Formula, Space group, Functional, Self-trapping energy of the hole polaron [eV], ε_STH − ε_VBM [eV]
MgInGaF6, Pnma, DFT-r2SCAN, 1.94, 3.73
β-MgMoO₄, -, DFT-r2SCAN, 0.76, 2.32
BeSi₃O₇, Aem2, DFT-r2SCAN, 0.98, 2.69
RbNa6Zn8InF24, R3, r2SCAN+rVV10, 1.57, 3.10
β-TaON, -, DFT-r2SCAN, 0.09, 0.46
BaSi2B2O8, Pnma, DFT-r2SCAN, 1.11, 2.65